Calculated properties

Ti4GeN2 (130) in Cmcm, #63 was studied in DFT-r2SCAN, where its surface energy per unit area equals 1.57 J m⁻².
The (31-2) surface of Ti3Nb2C4 in C2/m was studied in DFT-r2SCAN, where its surface energy per unit area equals 1.96 J m⁻².